Crystal  Case  Theory  Remark  IR intensity per cell from the dynamic dipole normal to the surface [km/mol]
hydroxylated (101) face of α-cristobalite SiO$_{2}$ with 4.9 OH nm⁻² present as single silanols  band of the O-H stretch of weakly hydrogen-bonded OH bonded to Si (the higher in wavenumber of 2 such; one mode per cell) at the reacting site before the step Hf-O-H* + TiCl4 → Hf-O-TiCl3* + HCl (earlier: HfCl4 binds at O-H and loses Cl as HCl, then H2O replaces the grafted group's Cl with OH, releasing HCl (three times)), 1.6 nm² cell  DFT-PBEsol  not checked against measurements  2.0